Calculated properties

AFQMC on cohesion (with the RPA's size correction) predicts that Mg2Si (space group #225) has a cohesive energy by AFQMC of 2.829 eV per atom and a share of the cohesive energy that comes from correlation of 42 %.

AFQMC on cohesion (with the RPA's size correction) gives Na3AlF6 (space group Immm) a cohesive energy by AFQMC of 4.57 eV per atom and a share of the cohesive energy that comes from correlation of 25.3 %.